We ran harmonic transition-state theory on rev-vdW-DF2 on the reaction CCHCHC(C)O* → CHCHC* + CCO* on Rh(211) (remark: this method missed its lab check on barriers) and found that its log10(k_f/s⁻¹) at 200 °C is 2.4, its log10(k_f/s⁻¹) at 300 °C is 4.4, its log10(k_f/s⁻¹) at 400 °C is 5.8 and its common logarithm of the rate constant of the back reaction in s⁻¹ per site, at 300 °C and unit coverages is 2.3.
We ran r²SCAN+rVV10 on the non-polar Pbcn phase of Hf0.5Zr0.5O2 with 3.12% of the cations replaced by In and 3.12% by Ta (stress-free, one quasi-random Hf15Zr15InTaO64 cell) (remark: not checked against measurements) and found that its short lattice constant of the pseudocubic cell is 4.945 angstrom, its intermediate axis length of the pseudocubic unit cell is 5.203 angstrom and its long-axis lattice parameter of the pseudocubic cell is 5.693 angstrom.
We ran transition-state theory on optB88-vdW//r²SCAN+rVV10 on the reaction O-H* + SiMe2(NMe2)2 → O-SiMe2(NMe2)* + HNMe2 (SiMe2(NMe2)2 = bis(dimethylamino)dimethylsilane) on amorphous Al2O3 film surface with an areal OH density of 7.2/nm² (1.11 nm² cell, gas at 10 Pa) (remark: r2SCAN+rVV10 missed its lab check on sticking probabilities; a higher saddle may lie on the way; one patch of a glass that a learned potential made; the slab has a lower form) and found that its Arrhenius E_a of the reaction from the adsorbed state at 250 °C is 0.78 eV, its log10 of the first-order rate constant for reaction of the adsorbed species, in s⁻¹, at 250 °C is 4.1, its log10(k_rev/s⁻¹) at 250 °C is 13.0 and its log10 of the reactive sticking coefficient at 250 °C is -3.3.
When a Ga atom (neighbours O at 1.81, 1.82 and 1.83 Å; nearest metal Ga at 2.71 Å; 1.75 Å from the defect) at an O vacancy (charge +1; the missing O was bonded to 1 In and 2 Ga; nearest metals Ga at 1.7 Å, Ga at 1.7 Å, In at 2.6 Å, In at 3.6 Å and In at 3.9 Å) in amorphous indium gallium oxide with an atomic In:Ga ratio of 1:1 is calculated with HSE06 on r²SCAN geometries (remark: not checked against measurements; a learned potential made the glass; this method's Ga and In couplings were 30 to 70% too small in two measured radicals; the isotropic part lacks core polarization; this form is never the stable one in HSE06), the isotropic component of the ⁶⁹Ga hyperfine coupling tensor is 604 MHz, the principal ⁶⁹Ga hyperfine coupling constant of smallest magnitude is 549 MHz, the principal ⁶⁹Ga hyperfine coupling constant of intermediate magnitude is 552 MHz and the ⁶⁹Ga hyperfine coupling A_zz (largest-magnitude principal value) is 712 MHz.
We ran r²SCAN on polar orthorhombic (Pca21) Hf0.5Zr0.5O2 with Mn on 9.38% of the cation sites and compensating vacancies on 4.69% of the O sites (stress-free, one quasi-random Zr15Hf14Mn3O61 cell) (remark: not checked against measurements) and found that its mean electronic dielectric constant is 4.82.
When N2H4 adsorbate on a clean NiAl(110) substrate (coverage 1.08 per nm², intact) is calculated with vdW-DF2 (remark: the same calculation in r2SCAN+rVV10 missed its lab check), the electronic adsorption energy ΔE_ads, exothermic negative is -0.80 eV.
We ran RPBE on Ti at the Σ11 (332)[1-10] symmetric tilt grain boundary in bcc Mo (one solute atom per 0.93 nm²) (remark: only its sign in r2SCAN was checked against measurements) and found that its change in Griffith work of interfacial separation per solute atom (Rice-Wang, negative if embrittling), solute kept at the site where cleavage finds it is -0.04 eV.
We ran HSE06 (partly with r²SCAN force constants) + T-matrix and Boltzmann transport on the Fe_i defect in C [No. 227] (neutral, 2 unpaired electrons, 1e20 defects/cm³) (remark: the same calculation in r2SCAN missed its lab check; leaves out scattering by the defect's spin or reorientation; from a small supercell, whose images affect the defect strongly) and found that its 200 K lattice thermal conductivity is 732 W m⁻¹ K⁻¹, its 400 K lattice thermal conductivity is 359 W m⁻¹ K⁻¹ and its 600 K lattice thermal conductivity is 325 W m⁻¹ K⁻¹.
When the etch step (*O)2SiF2 + CF4(g) → (*O)SiF3 + *OCF3 (CF4 breaking the Si-O back bond; once the site has reacted with 1 HF) on OH-terminated SiO2(101) (α-cristobalite, single silanols, 4.9 OH nm⁻²) (1.63 nm² cell) is calculated with r²SCAN+rVV10, the barrier ZPE correction (referenced to the adsorbed initial state) is -0.01 eV, the ZPE correction to the transition-state energy relative to the separated reactants is 0.00 eV, the zero-point contribution to the adsorption energy of the reactant is 0.01 eV and the ΔZPE of reaction, from isolated reactants to product is 0.03 eV.
We ran r²SCAN + Boltzmann transport with a constant mean free path on NaHg [No. 63] (r2SCAN structure, axes c < a < b) (remark: this method missed its lab check; so anisotropic that a polycrystal's value can lie far from the mean) and found that its apparent carrier concentration from the magnitude of the mean Hall coefficient at 295 K is 1.75 ×10²² cm⁻³ and its Hall mobility at 295 K divided by the mean free path in nm is 1.98 cm² V⁻¹ s⁻¹.
We ran r²SCAN on the fcc Ir(111) / about 10 Å of melt-quenched Ti2ON / fcc Ir(111) junction (mean of 3 small samples, listed from the bottom up, close-packed rows parallel, the two leads aligned) (remark: this method missed its lab check; a learned potential made the glass) and found that its rigid work of separation at the weakest rigid cut is 3.85 J/m^2 and its work of separation after relaxation at the weakest rigid cleavage plane is 3.07 J/m^2.
When oxygen interstitial (O_i) in low-density amorphous InGaZnO4, density 5.24 g/cc (at a site where it rests at charge 0 as a peroxide ion, with O bonded to Ga at 1.91 Å, Ga at 1.95 Å, and O bonded to In at 2.17 Å, Fermi level at the conduction band minimum, against ½O2) is calculated with HSE06 (relaxed in HSE06) (remark: a learned potential made the glass; not checked against measurements, and a related check on crystals missed; one site in one model; a lower form of another sort isn't counted), the charged-state formation energy (q = -1) is 0.51 eV.